Calculated properties

Compound  Space group  Case  Functional  Result
Sc₂AlSi₃ (scandium aluminum silicide)  Amm2, #38  -  PBEsol  formation enthalpy -0.59 eV atom⁻¹
Zn₃(BO₃)₂  Pnnm, #58  -  r2SCAN  net magnetic moment μ 0.00 μ_B/atom
Li₂CaF₄ (lithium calcium fluoride)  I4/mmm, #139  compare: mixture  PBEsol against the same mixture  ΔE vs. competing-phase mixture (PBEsol) 27 meV/atom
LiAuBi intermetallic  F4̄3m, #216  -  isotropic Eliashberg theory in PBEsol  isotropic Eliashberg T_c 0.2 K